Calculated properties

1. clean Ta(110), reaction Cl* + SiMe3* → SiMe3Cl (ligand's removal by a reducing agent's fragment; following SiMe3Cl → SiMe3* + Cl*; the grafted Si is bonded to three Ta of the surface), in-plane supercell area 1.23 nm²: RPBE//r²SCAN+rVV10 (remark: not checked against measurements; its electronic state is in doubt) reaction energy (to the adsorbed products, before desorption) 1.46 eV, desorption energy of the gaseous product -0.32 eV